Relaxed structures from a DFT study of the reaction MoO2F2* → MoOF2* + O* on Mo(110) precovered with 3.6 C2H5 per nm²

They can include metastable forms and reference structures, such as a clean host or a free molecule. Learned potentials proposed many of the starting structures, and made any amorphous part.

A slab (C8H20Mo64), relaxed in rev-vdW-DF2 with the first 32 atoms held:
92
Lattice="10.9074 0 0 -3.6358 10.2836 0 0 0 22.5" pbc="T T F"
Mo 0 0 6
Mo 2.727 0 6
Mo 5.454 0 6
Mo 8.181 0 6
Mo -0.909 2.571 6
Mo 1.818 2.571 6
Mo 4.545 2.571 6
Mo 7.272 2.571 6
Mo -1.818 5.142 6
Mo 0.909 5.142 6
Mo 3.636 5.142 6
Mo 6.363 5.142 6
Mo -2.727 7.713 6
Mo 0 7.713 6
Mo 2.727 7.713 6
Mo 5.454 7.713 6
Mo 0.909 1.285 8.226
Mo 3.636 1.285 8.226
Mo 6.363 1.285 8.226
Mo 9.089 1.285 8.226
Mo 0 3.856 8.226
Mo 2.727 3.856 8.226
Mo 5.454 3.856 8.226
Mo 8.181 3.856 8.226
Mo -0.909 6.427 8.226
Mo 1.818 6.427 8.226
Mo 4.545 6.427 8.226
Mo 7.272 6.427 8.226
Mo -1.818 8.998 8.226
Mo 0.909 8.998 8.226
Mo 3.636 8.998 8.226
Mo 6.363 8.998 8.226
Mo 5.468 7.712 10.448
Mo -0.906 2.579 10.462
Mo 1.821 2.577 10.48
Mo 4.539 2.574 10.471
Mo 7.268 2.559 10.458
Mo 0.919 5.133 10.486
Mo 3.631 5.137 10.461
Mo 6.368 5.149 10.462
Mo -1.798 5.15 10.459
Mo -0.009 7.725 10.478
Mo 2.725 7.709 10.484
Mo 8.169 7.711 10.451
Mo -0.901 10.281 10.461
Mo 1.804 10.277 10.472
Mo 4.526 10.272 10.459
Mo 7.27 10.277 10.467
Mo 0.922 1.307 12.592
Mo 3.608 1.263 12.628
Mo 9.124 1.278 12.606
Mo 5.46 3.843 12.592
Mo 8.135 3.864 12.61
Mo -0.94 6.408 12.585
Mo 1.738 6.414 12.592
Mo 4.576 6.369 12.633
Mo 7.253 6.438 12.608
Mo -1.825 9.039 12.635
Mo 3.665 9.023 12.552
Mo 6.393 8.988 12.607
Mo 6.399 1.324 12.681
Mo -0.062 3.824 12.709
Mo 2.768 3.873 12.719
Mo 0.916 8.995 12.708
C -0.322 2.084 14.37
C 6.639 3.07 14.402
C 3.022 5.618 14.351
C -0.303 9.827 14.419
H 9.651 1.462 14.605
H 7.619 3.606 14.637
H 3.956 6.227 14.612
H 3.325 0.642 14.7
H 6.747 0.799 14.675
H 0.502 1.403 14.743
H 2.961 3.351 14.72
H -0.288 4.353 14.722
H 2.181 6.296 14.695
H 1.574 8.593 14.654
H -1.35 9.484 14.69
H 5.88 3.795 14.803
C 6.575 1.784 15.232
C -0.367 3.338 15.249
C 3.025 4.374 15.243
C 0.715 9.068 15.26
H 5.601 1.688 15.736
H 9.585 3.421 15.787
H 3.961 4.296 15.818
H 0.26 8.22 15.79
H 2.177 4.379 15.942
H 7.379 1.744 15.987
H 0.453 3.34 15.981
H 1.25 9.718 15.969
